DFT results

1. lithium samarium selenide (LiSmSe2) (R-3m, rhombohedral): r²SCAN+rVV10 (remark: 4f moments left out) net spin moment 0.00 Bohr magnetons per atom
2. Sc2BeHg (Fm-3m): GGA-PBEsol net spin moment 0.00 Bohr magnetons per atom
3. tetrarooseveltite (BiAsO4): HSE net spin moment 0.00 Bohr magnetons per atom
4. beta-AlLiH4: PBE0 net spin moment 0.00 Bohr magnetons per atom
5. sodium niobium nitride (NaNbN2) (R-3m, rhombohedral): r²SCAN+rVV10 net spin moment 0.00 Bohr magnetons per atom
6. cristobalite-like GeSe2 (I-42d, tetragonal): r²SCAN+rVV10 net spin moment 0.00 Bohr magnetons per atom
7. cesium indium chromium iodide (Cs2InCrI6) (Fm-3m, cubic): r²SCAN net spin moment 0.00 Bohr magnetons per atom
8. spinel Co2CdO4: r²SCAN+U net spin moment 0.00 Bohr magnetons per atom